## (010)-oriented ordered Cd₀.₂Zn₀.₈Se₀.₄Te₀.₆ surface in Cm, 8.5 Å film
DFT-r2SCAN results
γ_surf: 0.32 J/m^2

## TiMnS₄ in P2/m, nanosheet, 1 layer
DFT-r2SCAN results
ionization energy: 5.91 eV

## Ba₈Pt₂Pd₃ in C2/m, v(Pd) (q = 0) (site 1 of 2), 26-atom cell
DFT-PBEsol results
DOS near E_F (about ±0.4 eV): 0.564 states/eV per atom

## Sr₃Pd₃Si in P1̄
r2SCAN+D3(BJ)-ATM results
DOS near E_F (about ±0.4 eV): 0.433 states/eV per atom